Simulation summary

a free-standing (101) film of 3 cation layers cut from tetragonal (P42/nmc) Hf0.5Zr0.5O2, indexed on a 3.6 × 3.6 × 5.2 Å cell, Hf and Zr in alternate planes, in-plane lattice relaxed, with areas as cut, bare by r2SCAN+rVV10 (remark: not checked against measurements) → mean metal–ligand bond distance ⟨d⟩ in metal layer 1 numbered from the termination with the higher vacuum level 2.149 Å, mean metal–ligand bond distance ⟨d⟩ in metal layer 2 numbered from the termination with the higher vacuum level 2.133 Å, mean metal–ligand bond distance ⟨d⟩ in metal layer 3 numbered from the termination with the higher vacuum level 2.147 Å